| crystal | space group | theory | remark | orientationally averaged effective hole mass (harmonic average) [m₀] |
|---|---|---|---|---|
| ZnIn2GeO6 | R-3 | vdW-DF | doubtful | 1.685 |